Computed values

Calculations on the etch step (*Si)3SiH + HBr(g) → (*Si)2SiHBr + *SiH (HBr breaking the Si-Si back bond) on Si(111) covered by 1 ML H (one per top Si atom) (lateral cell area of 1.15 nm²) with transition-state theory on ωB97M-V//r2SCAN+rVV10 with a CCSD(T) cluster correction (remark: r2SCAN+rVV10 missed its lab check on barriers) yield a log10(rate/s⁻¹) per free site, from the gas at 1 Torr and 25 °C of -25.7, a log10(rate/s⁻¹) per free site, from the gas at 1 Torr and 250 °C of -13.3, a log10(rate/s⁻¹) per free site, from the gas at 1 Torr and 600 °C of -6.6 and a log10 of the surface reaction rate constant in s⁻¹ at 25 °C, from the adsorbed state of -18.2.

Calculations on the etch step (*O)3Si(CH3) + HCl(g) → (*O)3SiCl + CH4(g) (HCl replacing CH3) on amorphous SiO2 with 4.1 × 10¹⁴ Si-CH3 groups/cm² (Si center with bond distances of 1.61, 1.64 and 1.66 Å to O and 1.84 Å to C before reaction, 1.84 Å bond cleaved, 1.45 nm² simulation cell) with transition-state theory on HSE06-D3(BJ)//r2SCAN+rVV10 (remark: r2SCAN+rVV10 missed its lab check on barriers; may include the release of crowding strain; one patch of a glass that a learned potential made; one site of one small amorphous model) yield a log10(r/s⁻¹) for barrier crossing per vacant site from the gas at 1 Torr and 25 °C of -29.1, a log10(r/s⁻¹) for barrier crossing per vacant site from the gas at 1 Torr and 250 °C of -15.5, a log10(r/s⁻¹) for barrier crossing per vacant site from the gas at 1 Torr and 600 °C of -8.2, a log10 k (k in s⁻¹, reaction from the adsorbed state, 25 °C) of -26.0, a log10 k (k in s⁻¹, reaction from the adsorbed state, 250 °C) of -9.8 and a log10 k (k in s⁻¹, reaction from the adsorbed state, 600 °C) of -1.2.